DFT results

Formula  Space group  System  Theory  Remark  Result
ZrO2  P42/nmc  (100) surface, 3.6 Å film  PBEsol  -  IP 6.1 eV
Pt-Co-Ni compound PtCo2Ni  P3m1  Fe replacing Pt (Fe_Pt), 25% Fe-doped  SCAN  -  electronic DOS in a window of about ±0.4 eV centered on the Fermi energy 0.708 states/eV per atom; spin polarization near the Fermi level -59.50 %; net spin magnetisation per cell 21.45 Bohr magnetons; largest on-site spin moment 3.086 Bohr magnetons
Ge2Sn  P-3m1  -  PBEsol  -  electronic DOS in a window of about ±0.4 eV centered on the Fermi energy 0.172 states/eV per atom
(010) GeSiO4 surface  Cmmm  15.3 Å slab  PBEsol  -  surface formation energy 1.2 J/m^2
In4Se3S  P3m1  -  PBE+D4  -  theoretical max. energy gap near E_F 0.473 eV; theoretical E_LUMO − E_HOMO 0.473 eV
YScSi2O7  C2  neutral Li interstitial (Li_i), 33-atom simulation cell  LDA  doubtful: the moment doesn't fit the electron count, so bands are partly filled on this k-mesh  theoretical max. energy gap near E_F 4.896 eV; theoretical E_LUMO − E_HOMO 0.000 eV
zirconium aluminum boride (ZrAlB4)  Pmmm  vanadium replacing Zr, +1% biaxial strain in the (001) plane ({10-10} of the parent hexagonal lattice), 1 in 4 substituted  PBE  -  electronic DOS in a window of about ±0.4 eV centered on the Fermi energy 0.208 states/eV per atom; spin polarization near the Fermi level 0.79 %; net spin magnetisation per cell 0.224 Bohr magnetons; largest on-site spin moment 0.218 Bohr magnetons
Cu5PdP2As2  Fmm2  -  PBEsol  -  ΔE_f 0.0 eV per atom
zirconium titanium oxide (ZrTiO4)  I4_1/a  -  PBEsol  -  V/N 11 Å³ per atom
InGaPAs  P3m1  neutral vacant In site (Va_In) (next to 4 As), 32-atom simulation cell  HSE06  doubtful  net spin magnetisation per cell 0.500 Bohr magnetons; largest on-site spin moment 0.062 Bohr magnetons
PtPd3Ni2Si3  Amm2  (010) surface, 5.3 Å film  MACE-MPA-0 (machine-learned potential)  -  surface formation energy 1.7 J/m^2
(100) PtNiGeSi surface  Pmn2_1  5.3 Å slab  PBE  -  electronic DOS in a window of about ±0.2 eV centered on the Fermi energy 0.549 states/eV per atom
yttrium ruthenium silicide (YRu2Si2)  I4/mmm  (100) slab, 6.2 Å slab  PBEsol  -  nearest-neighbor distance averaged over all atoms 2.487 Å; vertical distance between the film's topmost and bottommost nuclei 4.162 Å; minimum interatomic distance 2.311 Å
CoNiCu  P3m1  (11-20) surface, 3.7 Å film  r²SCAN  doubtful: it includes the strain energy of another functional's geometry  surface formation energy 2.2 J/m^2
Li9PN2  R-3m  -  LDA  doubtful: it includes the strain energy of another functional's geometry  ΔE_f -0.5 eV per atom
Sn4S7Se  P3m1  neutral vacant S site (Va_S) (site 2 of 7), 36-atom simulation cell  r2SCAN+D3(BJ)  -  average nearest-neighbor outward relaxation at the defect site 0.064 Å; maximum host-atom displacement 0.647 Å